Simulation summary

r2SCAN+U gives monoclinic MnScO3 [Cc] a volume of 11.0 Å³/atom.

r2SCAN+U gives LiCoMnO4 [Imma] a density of 4.73 g/cm³.

r2SCAN+rVV10 predicts that trigonal CrTi3Se6S2 [P-3m1] (remark: the magnetic order is undecided) has a largest atomic moment of 2.61 μB, a magnetisation of 0.10 T, a size of the spin polarisation at Fermi level of 42 % and a lead of parallel spins over the best other order of 0.0 meV per magnetic atom.

r2SCAN gives Rb2Pt3TiI6Cl6 [P-1] an energy of formation of -1.11 eV/atom.

r2SCAN predicts that triclinic SrNbVO6 [P-1] has an energy of formation of -2.98 eV/atom.

r2SCAN+U predicts that monoclinic Ni3HfO5 [P2_1/m] has a largest atomic moment of 1.67 μB, a magnetisation of 0.00 T and a lead of parallel spins over the best other order of -96 meV per magnetic atom.

r2SCAN gives Mn4CuZnGa2 [R-3m] a volume of 14.1 Å³/atom.

r2SCAN gives monoclinic Hf2FeP [P2_1/m] a density of 11.39 g/cm³, an energy above competing phases of 160 meV/atom and a states at Fermi level of 0.73 per eV per atom.

r2SCAN predicts that tetragonal Ti3CrC [P4/nmm] has a density of 5.08 g/cm³, an energy above competing phases of 81 meV/atom, a cohesive energy of 5.40 eV/atom and a states at Fermi level of 0.59 per eV per atom.

r2SCAN fit to orders gives monoclinic Pb2ScOsO6 [C2/m] (transition: Néel) a mean-field Néel temperature by the fit to orders of 197 K, a Curie-Weiss temperature by the fit to orders of -515 K, a magnon bandwidth by the fit to orders of 61 meV and a magnon speed by the fit to orders of 37.3 km/s.

r2SCAN+rVV10 gives monoclinic Cu2SnO5 [P2_1/c] a density of 6.33 g/cm³, an energy above competing phases of 152 meV/atom, a cohesive energy of 4.25 eV/atom and a states at Fermi level of 0.25 per eV per atom.

r2SCAN gives monoclinic Sr2RuIO6 [P2_1/c] a calculated least direct gap of 1.23 eV.

r2SCAN gives orthorhombic Y2NiSnSe6 [Pnma] a density of 5.84 g/cm³, an energy above competing phases of 67 meV/atom, a cohesive energy of 4.37 eV/atom and a states at Fermi level of 0.24 per eV per atom.

r2SCAN+U gives Cu2VO3 [Amm2] an energy of formation of -1.37 eV/atom.

r2SCAN predicts that orthorhombic La3NiGe2 [Pnma] (remark: the crystal is unstable) has an energy given off on taking up H2 of 1.83 eV per molecule.

Experiment gives Fe3O4 (Fd-3m) a density of 5.21 g/cm³. r2SCAN+U predicts that tetragonal ferroferric oxide [P4_1] has a density of 5.11 g/cm³ and an energy above competing phases of -33 meV/atom.